{"compound": "Ge2Rh3Zr", "space_group": "#194", "system": "Ga-on-Ge substitution, 1 in 12", "method": "vdW-DF3-opt2", "D(E) averaged from about 0.4 eV below to about 0.4 eV above EF [states/eV per atom]": 0.367}
{"compound": "Au3Hf2", "system": "thin (110)-oriented layer, about 7 Å thick, with Ag for the outermost Au", "method": "PBEsol", "remark": "doubtful", "D(E) averaged from about 0.2 eV below to about 0.2 eV above EF [states/eV per atom]": 1.019}
{"compound": "Cs2Pt3S4", "space_group": "#69", "system": "neutral S vacancy, 36-atom cell, from the pure elements", "method": "r²SCAN+SOC", "remark": "doubtful: it includes the strain energy of another functional's geometry", "formation energy E_f [eV]": 2.6}
{"compound": "Hf2AlC MAX phase", "space_group": "P63/mmc", "system": "(11-20) surface, 8.1 Å film", "method": "N12", "D(E) averaged from about 0.2 eV below to about 0.2 eV above EF [states/eV per atom]": 0.703}